Simulation summary

rev-vdW-DF2 gives Ir(acac)(CO)2 adsorbed on Si-terminated IrSi(011) (axes b < a < c) (acac: acetylacetonate) a vibrational zero-point energy change accompanying adsorption of -0.04 eV, a net charge of the adsorbed species by Bader analysis of -1.32 e, a work-function difference between the surface with and without the adsorbate, one adsorbate per 1.57 nm² of -0.42 eV and a highest harmonic vibrational frequency of the adsorbate of 3105 cm^-1.